First-principles data

Calculations on MgCdSn2O4 (Cmmm) with LDA yield an average DOS within approximately ±0.2 eV of the Fermi level of 0.206 states/eV per atom. With HSEsol, we obtain for monoclinic Cu2ZnSi2 (C2/m, monoclinic) ((001) biaxial strain, ε = -1%) (remark: doubtful) a strain energy E_s of 1.654 meV/atom. Calculations on hexagonal InB2N3 (P6_3/m, hexagonal) with vdW-DF3-opt2 yield a hole effective mass (harmonic mean over directions) of 1.665 m₀. Calculations on Al3BAs3Sb (Amm2) with OFR2 yield a V/N of 21.7 Å^3/atom. With r2SCAN+D3(BJ), we obtain for alpha-KrF2 (I4/mmm) a total energy with respect to the P42/mnm structure of -13.39 meV/atom. With HSE06+D3, we obtain for rhombohedral Bi3SbSeTe5 (R3m, rhombohedral) (under an applied pressure of 0.5 GPa) a calculated minimum direct band gap of 0.699 eV. With PBEsol, we obtain for monoclinic Sr3CuPtO6 (C2/c, monoclinic) a calculated E_gap of 0.23 eV. Calculations on orthorhombic CrAu2 (Pnma, orthorhombic) (under an applied pressure of 6 GPa) with PBEsol+DMFT yield a max. long-lived d moment (PM state) of 4.291 Bohr magnetons and a maximum equal-time d-shell moment of 4.382 Bohr magnetons. With SevenNet-l3i5 (machine-learned potential), we obtain for HfNb4C5 (R-3m) (remark: without LO-TO splitting) an ω_max(Γ) of 637 1/cm. Calculations on tetragonal Mg3Sn2ZnO6 (P4mm, tetragonal) with rev-vdW-DF2 yield a formation enthalpy of -1.90 eV per atom. With HSE06, we obtain for Ta3Zr2Fe2 (C2/m) an average DOS within approximately ±0.2 eV of the Fermi level of 0.561 states/eV per atom. Calculations on monoclinic Sn6S5 (C2/m, monoclinic) (uniaxial strain ε = +1.6% along [001]) with PBEsol yield a V/N of 23.7 Å^3/atom. Calculations on hexagonal VNi6Ge6 (P6/mmm, hexagonal) (lattice fixed to that of HfNi6Ge6) with r2SCAN yield an average DOS within approximately ±0.4 eV of the Fermi level of 0.484 states/eV per atom, a near-E_F spin polarization of -7.32 %, a G_H of 69.47 GPa, an E_Hill of 179.3 GPa, a C11 of 211.7 GPa and a C12 of 91.41 GPa. Calculations on cubic Pt7Al (Fm-3m, cubic) with PBEsol yield a lowest zone-centre optic mode frequency (negative when imaginary) of 51.32 1/cm. Calculations on WRu4NiAl2 (R-3m) (+1.2% biaxial strain in the (10-10) plane) with HSE06 yield a V/N of 13.5 Å^3/atom. Calculations on In2Ga3As2Sb3 (Imm2) with r2SCAN yield a V/N of 28.7 Å^3/atom.